## ordered PbS₀.₅Se₀.₅ in P4/mmm, No. 123
DFT-LDA results
remark: doubtful: it includes the strain energy of another functional's geometry
relative energy vs. the R3m polymorph: -289.2 meV atom⁻¹

## Mg4H7F in Amm2, -1.5% uniaxial strain along [010]
DFT (PBE) results
calculated bandgap energy: 3.95 eV

## CdV₃O₇ in R3̄, No. 148
PBE+U results
maximum local spin moment: 1.000 μB

## ordered Sc₀.₂₅Ga₀.₂₅Al₀.₅N in Pm, No. 6
PET-MAD-S 1.6 (machine-learned potential) results
volume: 11.6 A^3/atom

## Pt3NiGeSi3 in Pm, +1% uniaxial strain along [100]
DFT (PBEsol) results
volume: 14.5 A^3/atom

## Li₈VO₆ in R3̄, No. 148
DFT (PBE) results
remark: doubtful: the average over energy may be far from the value at the Fermi level itself, and can even change the other way
mean density of states in a window of roughly ±0.4 eV centred on EF: 0.225 states/eV per atom

## ZrSnSe₄ in P3̄m1, No. 164
PBE+D3(BJ) results
cell parameter a: 3.788 angstrom
cell length c: 24.16 angstrom
volumetric mass density: 5.817 g/cm^3
average nearest-neighbour interatomic distance: 2.706 angstrom

## bismuth-I, -1.5% biaxial strain in the (0001) plane
r2SCAN meta-GGA results
cell parameter a: 4.466 angstrom
cell length c: 12.69 angstrom
volumetric mass density: 9.498 g/cm^3
average nearest-neighbour interatomic distance: 3.055 angstrom
minimum first-shell distance around Bi: 3.055 angstrom
maximum first-shell Bi–neighbour separation r_max: 3.656 angstrom
lab value: unstrained Bi (R-3m): density 9.7 g/cm³; unstrained Bi (hexagonal axes, R-3m): a = 4.546, c = 11.862 Å (298 K, asymmetric X-ray film method)

## ordered WSe₀.₅Te₁.₅ in P3m1, No. 156, -0.8% biaxial strain in the (0001) plane
rev-vdW-DF2 results
total energy per atom referenced to zero strain: 1.939 meV atom⁻¹
average in-plane normal stress (+ tensile, − compressive): -1.381 GPa

## ordered Ge₀.₇₅Si₀.₂₅O₂ in C2/m, No. 12
LAK results
calculated bandgap energy: 3.38 eV

## NbTi₃O₈ in P2/m, No. 10
SevenNet-l3i5 (machine-learned potential) results
volume: 11.1 A^3/atom

## Ga₃ScO₆ in R3, No. 146
DFT (PBE) results
remark: without LO-TO splitting
highest-frequency Γ mode without LO–TO splitting: 638 1/cm

## HfTiVN₃ in P3m1, No. 156, +1.6% biaxial strain in the (10-10) plane
MS2 results
calculated bandgap energy: 0.00 eV

## CuI, sheet, +3% uniaxial strain in its plane, at right angles to a shortest lattice vector
HSEsol results
calculated minimum direct energy gap: 3.366 eV

## ordered SnGe₁.₅Si₀.₅N₄ in Cm, No. 8, +1% biaxial strain in the (001) plane
r2SCAN meta-GGA results
volume: 10.9 A^3/atom

## ordered Cd₀.₅Hg₀.₅BeS₂ in P3m1, No. 156
r2SCAN meta-GGA results
volume: 19.6 A^3/atom

## CaSe₃ in Pmm2, No. 25
r2SCAN meta-GGA results
average electron speed at the Fermi level: 14.20 10⁵ m/s

## TaVN₂ in P6̄, No. 174, at 4.5 GPa
PET-OMAD-S (machine-learned potential) results
volume: 10.1 A^3/atom

## SnSi₅C₆ in P3m1, No. 156, -0.8% biaxial strain in the (0001) plane
PBE+D3 results
electron band mass: 0.45 m₀

## PdNi₃Al₄ in P4/mmm, No. 123
optB88-vdW results
mean density of states in a window of roughly ±0.2 eV centred on EF: 0.385 states/eV per atom

## Fe₂Pt₃AuNi₂ in Pmm2, No. 25
DFT (PBEsol) results
mean density of states in a window of roughly ±0.2 eV centred on EF: 0.982 states/eV per atom
electron spin polarization in an energy window around EF: -60.39 %
maximum local spin moment: 3.117 μB

## Zr₃Si₃N₈ in R3̄m, No. 166
PET-OMat-S+D3(BJ) (machine-learned potential) results
E_form: -1.13 eV per atom

## Ba₂Au₃Sc₃O₈ in R32, No. 155
DFT (PBE) results
electron band mass: 0.63 m₀

## K₂AuCuO₄ in Amm2, No. 38
DFT (PBEsol) results
remark: doubtful
cell parameter a: 5.729 angstrom
b-axis lattice constant: 4.422 angstrom